Calculated properties

Within MS1, a (10-10)-oriented heazlewoodite-type trinickel diselenide surface (10.3 Å thick) (remark: doubtful: it includes the strain energy of another functional's geometry) is found to have a surface formation energy of 0.90 J m-2.
The (110) surface of TaNi2Al3 (P4/mmm) (4.0 Å film) was studied in DFT (PBEsol), where its surface formation energy equals 1.98 J m-2.
a (001)-oriented Ag8Sn surface (I4/mmm) (4.1 Å thick) was studied in DFT-LDA (remark: doubtful: it includes the strain energy of another functional's geometry), where its surface formation energy equals 1.20 J m-2.
Within HSE06 hybrid DFT, the (110) surface of Y5NiAu4 (P4/mmm) (9.9 Å film) (remark: doubtful: it includes the strain energy of another functional's geometry) is found to have a surface formation energy of 1.02 J m-2.
The (110) surface of RuNi4 (I4/m) (7.9 Å film) was studied in PET-OMat-S (machine-learned potential), where its surface formation energy equals 2.40 J m-2.
a (001)-oriented NbRu6Al5 surface (Immm) (6.4 Å thick) was studied in SG4 (remark: doubtful: it includes the strain energy of another functional's geometry), where its surface formation energy equals 2.61 J m-2.
a (001)-oriented HfTaC2 surface (P4/nmm) (9.0 Å thick) was studied in DFT (PBEsol), where its surface formation energy equals 1.92 J m-2.
a (11-20)-oriented YTlGeBr6 surface (P312) (7.2 Å thick) was studied in HSE06 hybrid DFT, where its surface formation energy equals 0.11 J m-2.
Within PET-OMAD-S (machine-learned potential), a (110)-oriented B2NP surface (Pmc21) (5.0 Å thick) is found to have a surface formation energy of 0.10 J m-2.
The (010) surface of InBiO4 (Cmmm) (10.6 Å film) was studied in MACE-MPA-0 (machine-learned potential), where its surface formation energy equals 0.34 J m-2.
a (001)-oriented LaSeO3F surface (P21/m) (20.1 Å thick) was studied in HSE06 hybrid DFT, where its surface formation energy equals 0.53 J m-2.
Within r2SCAN+D3(BJ)+SOC, a (100)-oriented Ga2BAs2Sb surface (Imm2) (5.8 Å thick) (remark: doubtful: it includes the strain energy of another functional's geometry) is found to have a surface formation energy of 0.95 J m-2.
Within HSE06 hybrid DFT, a (110)-oriented AgCu4 surface (I4/mmm) (3.8 Å thick) (remark: doubtful: it includes the strain energy of another functional's geometry) is found to have a surface formation energy of 1.21 J m-2.
Within DFT (PBEsol), a (110)-oriented TiNbV surface (P4/nmm) (8.9 Å thick) is found to have a surface formation energy of 2.21 J m-2.
a (001)-oriented Ca3Ni4In4 surface (I-43m) (11.5 Å thick) was studied in DFT-LDA (remark: doubtful: it includes the strain energy of another functional's geometry), where its surface formation energy equals 1.34 J m-2.
The (0001) surface of Pd3AuBi2Sb6 (R-3) (11.1 Å film) was studied in DFT-LDA (remark: doubtful: it includes the strain energy of another functional's geometry), where its surface formation energy equals 1.00 J m-2.
The (11-20) surface of Zr4SnPN2 (P-6m2) (5.0 Å film) was studied in HSE06 hybrid DFT (remark: doubtful: it includes the strain energy of another functional's geometry), where its surface formation energy equals 1.70 J m-2.
a (110)-oriented HfIrCoAl surface (F-43m) (4.3 Å thick) was studied in DFT (PBEsol), where its surface formation energy equals 2.03 J m-2.
a (010)-oriented ordered InAs0.25Sb0.75 surface (C2/m) (6.2 Å thick) was studied in DFT (PBEsol), where its surface formation energy equals 0.57 J m-2.
a (010)-oriented LaO2 surface (Immm) (13.2 Å thick) was studied in HSE12+SOC (remark: doubtful: it includes the strain energy of another functional's geometry), where its surface formation energy equals 0.57 J m-2.
a (10-10)-oriented Co3AuSn2 surface (P-3m1) (11.2 Å thick) was studied in r2SCAN+rVV10 (remark: doubtful: it includes the strain energy of another functional's geometry), where its surface formation energy equals 1.34 J m-2.
a (11-20)-oriented Ba2Pt6GaAs surface (R-3m) (10.0 Å thick) was studied in PET-OMat-S (machine-learned potential), where its surface formation energy equals 0.78 J m-2.
a (110)-oriented La5Ag4Cu surface (P4/mmm) (7.8 Å thick) was studied in HSE06 hybrid DFT (remark: doubtful: it includes the strain energy of another functional's geometry), where its surface formation energy equals 0.81 J m-2.
a (010)-oriented ordered Mg0.5Cd0.5S surface (Pmmn) (15.9 Å thick) was studied in DFT (PBEsol), where its surface formation energy equals 0.44 J m-2.
Within DFT-LDA, a (001)-oriented IrPt surface (I41/amd) (7.8 Å thick) (remark: doubtful: it includes the strain energy of another functional's geometry) is found to have a surface formation energy of 3.31 J m-2.
Within r2SCAN meta-GGA, a (11-20)-oriented Cd4ZnSSe4 surface (R3m) (6.3 Å thick) is found to have a surface formation energy of 0.40 J m-2.
Within DFT (PBEsol), the (100) surface of Cu3InSe4 (I-42m) (14.0 Å film) is found to have a surface formation energy of 0.72 J m-2.
a (010)-oriented NbW surface (Cmmm) (11.3 Å thick) was studied in r2SCAN meta-GGA, where its surface formation energy equals 2.82 J m-2.
Within DFT (PBEsol), a (111)-oriented Fr2PdBr6 surface (Fm-3m) (6.2 Å thick) is found to have a surface formation energy of 0.07 J m-2.
The (10-10) surface of NbNi2Al (P63/mmc) (10.4 Å film) was studied in DFT (PBEsol), where its surface formation energy equals 3.09 J m-2.
Within PET-OMat-S (machine-learned potential), the (10-10) surface of In2AlAs3 (P63mc) (10.9 Å film) is found to have a surface formation energy of 0.42 J m-2.
a (11-20)-oriented CdZn4SeTe4 surface (R3m) (4.3 Å thick) was studied in DFT-LDA (remark: doubtful: it includes the strain energy of another functional's geometry), where its surface formation energy equals 0.40 J m-2.